According to DFT (PBEsol), Be2Cd3SeS4 (Cm, #8) has a softest optical mode frequency at q = 0 (negative if unstable) of 41.81 cm⁻¹, a mean high-frequency relative permittivity of 6.247 and an orientationally averaged refractive index in the long-wavelength limit of 2.499. According to DFT (PBEsol), Mg2La2Pd (I4/mmm, #139) (under biaxial strain of +3% in the (001) plane, other dimensions fixed) has a softest optical mode frequency at q = 0 (negative if unstable) of 43.49 cm⁻¹. At the DFT (PBEsol) level, tetragonal iron disilicide (under uniaxial strain of +1% in the [001] direction) shows a softest optical mode frequency at q = 0 (negative if unstable) of 227.1 cm⁻¹. According to rVV10, HfSSe (P3m1, #156) (external pressure of 2 GPa) has a softest optical mode frequency at q = 0 (negative if unstable) of 19.42 cm⁻¹. At the MACE-MPA-0 (machine-learned potential) level, V2NbNi (P4/mmm, #123) shows a softest optical mode frequency at q = 0 (negative if unstable) of 121.2 cm⁻¹. According to MACE-MPA-0 (machine-learned potential), CsKAgSb (P2_1/m, #11) ((001) biaxial strain, ε = -3.6%) has a softest optical mode frequency at q = 0 (negative if unstable) of 24.77 cm⁻¹. At the MACE-MPA-0 (machine-learned potential) level, CdGaAsSe (R3m, #160) shows a softest optical mode frequency at q = 0 (negative if unstable) of 46.09 cm⁻¹. At the MACE-MPA-0+D3(BJ) (machine-learned potential) level, SbGaTe3 (P21/m) shows a softest optical mode frequency at q = 0 (negative if unstable) of 20.42 cm⁻¹. At the hybrid DFT (HSE06) level, ZnCd3SSe2Te (Cm, #8) (under uniaxial strain of +2% in the [010] direction) shows a softest optical mode frequency at q = 0 (negative if unstable) of 36.34 cm⁻¹. At the PET-OMAD-S (machine-learned potential) level, RbKAuP (P2_1/m, #11) shows a softest optical mode frequency at q = 0 (negative if unstable) of 42.30 cm⁻¹. At the DFT (r2SCAN) level, TiSe2 (Pbcn) (-0.8% biaxial strain in the (001) plane) shows a softest optical mode frequency at q = 0 (negative if unstable) of 68.88 cm⁻¹. According to DFT (r2SCAN), ordered CdS0.2Te0.8 (R3m, #160) has a softest optical mode frequency at q = 0 (negative if unstable) of 21.30 cm⁻¹. At the MACE-MPA-0+D3(BJ) (machine-learned potential) level, Rb4AuI2Cl (P2/m, #10) shows a softest optical mode frequency at q = 0 (negative if unstable) of 23.07 cm⁻¹. According to DFT (PBEsol), Ca3BPO3 (P6_3/mmc, #194) has a softest optical mode frequency at q = 0 (negative if unstable) of 80.93 cm⁻¹, a mean high-frequency relative permittivity of 5.072, an orientationally averaged refractive index in the long-wavelength limit of 2.252 and an optical birefringence (extraordinary minus ordinary) of -0.132. At the DFT (PBEsol) level, OsSi4P4 (P1) (+3% uniaxial strain along [010]) shows a softest optical mode frequency at q = 0 (negative if unstable) of 173.3 cm⁻¹, a mean high-frequency relative permittivity of 15.28 and an orientationally averaged refractive index in the long-wavelength limit of 3.909. At the DFT (PBEsol) level, Y2BiO2 (I4/mmm, #139) ((100) biaxial strain, ε = -2.4%) shows a softest optical mode frequency at q = 0 (negative if unstable) of 68.88 cm⁻¹. At the PET-OMat-S (machine-learned potential) level, MgYZn2Al (I-4m2, #119) shows a softest optical mode frequency at q = 0 (negative if unstable) of 94.99 cm⁻¹. At the DFT (PBEsol) level, Cu3TaS2Te2 (Cmm2) shows a softest optical mode frequency at q = 0 (negative if unstable) of 68.10 cm⁻¹. At the DFT-LDA level, In2GaAlSe4 (C2) shows a softest optical mode frequency at q = 0 (negative if unstable) of 29.70 cm⁻¹. According to MACE-MPA-0 (machine-learned potential), Sc4AgZn (P4/mmm, #123) has a softest optical mode frequency at q = 0 (negative if unstable) of 68.72 cm⁻¹. According to MACE-MPA-0 (machine-learned potential), BaAg2GaS4 (I-42m, #121) has a softest optical mode frequency at q = 0 (negative if unstable) of 19.76 cm⁻¹. At the MACE-MPA-0 (machine-learned potential) level, Na2Cu2HfTe4 (C2/m) shows a softest optical mode frequency at q = 0 (negative if unstable) of 25.58 cm⁻¹. According to DFT (r2SCAN), CsCu2BiCl6 (R-3) (at 0.5 GPa) has a softest optical mode frequency at q = 0 (negative if unstable) of 15.03 cm⁻¹, a mean high-frequency relative permittivity of 3.335, an orientationally averaged refractive index in the long-wavelength limit of 1.826 and an optical birefringence (extraordinary minus ordinary) of -0.299. At the DFT (PBEsol) level, MgPb3Ga4O10 (P1, #1) shows a softest optical mode frequency at q = 0 (negative if unstable) of 43.66 cm⁻¹, a mean high-frequency relative permittivity of 4.685 and an orientationally averaged refractive index in the long-wavelength limit of 2.164.